Simulation summary

CoAl6 (100) (I4/mmm), 7.0 Å film by PBEsol → calculated bandgap 0.00 eV
In5As2Sb3 (R3m) by PBEsol → lowest zone-center optical phonon frequency (negative if imaginary) 24.16 1/cm
Bi2Pd (I4/mmm), neutral Bi vacancy, under -1.2% of biaxial strain in the (001) plane, 27-atom cell by r²SCAN+SOC → mean density of states in a window of roughly ±0.4 eV centred on EF 0.329 states/eV per atom
cuprite copper(I) oxide, neutral H_i, 24-atom cell, O-rich by PBE (remark: doubtful: it includes the strain energy of another functional's geometry) → formation energy 0.97 eV